Computed values

Crystal, Case, Theory, Remark, Result
transition state for Cl diffusion into Ni/Si-terminated NiSi(111), "axes b < a < c, 1.3 Cl atoms/nm², between its most stable site on the surface and that 2.15 to 4.3 Å deep", rev-vdW-DF2, "a whole plane shifted sideways, so it may depend on the slab's size; the saddle leads to a state with a displaced host atom", largest displacement of a host atom 1.31 Å; strain energy of the host lattice 5.07 eV
adsorbed O atom on RuAl(100) with Al termination, "least tightly bound of 4 adsorbed O per cell (5.6 per nm²), on its energetically most favorable site, with the others kept on the surface", rev-vdW-DF2, -, "largest displacement of a host atom (in the cell, from all its O atoms together) 0.17 Å; strain energy of the host lattice (in the cell, from all its O atoms together) 1.00 eV"
interstitial O atom beneath the Ru(10-10) surface, "O coverage 10.1 atoms/nm² (7 per cell), most weakly bound atom at its most stable subsurface site within 2.15 Å of the surface, the rest staying adsorbed", rev-vdW-DF2, -, "largest displacement of a host atom (in the cell, from all its O atoms together) 0.46 Å; strain energy of the host lattice (in the cell, from all its O atoms together) 2.64 eV"
saddle point for O migration into the Si-terminated (011) surface of IrSi, "axes b < a < c, the most weakly bound atom of an adsorbed layer of 10.2 O atoms/nm² (8 per cell), with the others left on the surface, between its most stable site on the surface and that up to 2.15 Å deep", rev-vdW-DF2, "the layer reconstructs the surface, and other reconstructions may be lower; a whole plane shifted sideways, so it may depend on the slab's size; the highest saddle may be that of a move along the surface; the saddle leads to a state with a displaced host atom", "largest displacement of a host atom (in the cell, from all its O atoms together) 3.46 Å; strain energy of the host lattice (in the cell, from all its O atoms together) 12.49 eV"
transition state for diffusion of H into the Si-terminated MnP-type RhSi(011) surface, "axes b < a < c, the most weakly bound atom of an adsorbed layer of 10.1 H atoms/nm² (8 per cell), with the others left on the surface, between its most stable site up to 2.15 Å deep and that 2.15 to 4.3 Å deep", rev-vdW-DF2, -, "largest displacement of a host atom (in the cell, from all its H atoms together) 0.30 Å; strain energy of the host lattice (in the cell, from all its H atoms together) 1.00 eV"
saddle-point configuration for an inward C hop at the W(100) surface, "C coverage 1.2 atoms/nm², between the most stable surface site and the most stable subsurface site up to 2.15 Å deep", rev-vdW-DF2, -, largest displacement of a host atom 0.99 Å; strain energy of the host lattice 1.66 eV